We ran MS-PBEl on W5Mo4Fe in P4/mmm (on the lattice of Nb5Mo4Fe) and found that its total magnetic moment per atom is 0.22 μB per atom.

We ran WC on Ru3CoPtNi in P4mm and found that its total magnetic moment per atom is 0.19 μB per atom.

When NbWMo2Co12 in P-6m2 is calculated with DFT (PBEsol), the total magnetic moment per atom is 0.15 μB per atom.

We ran r2SCAN meta-GGA on UPt2Sn in P63/mmc (+2.4% biaxial strain in the (0001) plane) (remark: doubtful: the cell isn't fully relaxed) and found that its total magnetic moment per atom is 0.51 μB per atom.

When CdMnSe2 in Cm (-1.6% biaxial strain in the (001) plane) is calculated with PBE0, the total magnetic moment per atom is 0.00 μB per atom.

When Sc2CrNi9 in P4/mmm (on the lattice of Sc2CrPt9) is calculated with vdW-DF2, the total magnetic moment per atom is 0.13 μB per atom.

We ran WC on SnMn4Se2Te3 in I-4m2 and found that its total magnetic moment per atom is 1.99 μB per atom.

When CaCr2S4 in P2/m (spins parallel) is calculated with LDA+U, the total magnetic moment per atom is 0.86 μB per atom.

When NaV2S2O in P4/mmm is calculated with HSE06 hybrid DFT, the total magnetic moment per atom is 0.00 μB per atom.

When Fe3CoPt4 in P4/mmm is calculated with DFT (PBEsol), the total magnetic moment per atom is 1.48 μB per atom.

We ran r2SCAN meta-GGA on Pb2TiTaO6 in P4/mmm and found that its total magnetic moment per atom is 0.09 μB per atom.

When AgCo4 in I4/m (+1.5% biaxial strain in the (001) plane) is calculated with r2SCAN meta-GGA, the total magnetic moment per atom is 1.47 μB per atom.

When SrEu4Ag5 in P4/mmm (on the lattice of SrCa4Ag5) is calculated with HSE06 hybrid DFT, the total magnetic moment per atom is 3.03 μB per atom.

When Na3Li3Zn2NiO6 in P31m is calculated with revTPSS, the total magnetic moment per atom is 0.13 μB per atom.

We ran PBEsol+SOC on GdPdAl in P-62m and found that its total magnetic moment per atom is 2.36 μB per atom.

We ran BEEF-vdW on rutile VO2 in P4_2/mnm (spins up-up-down-down) and found that its total magnetic moment per atom is 0.00 μB per atom.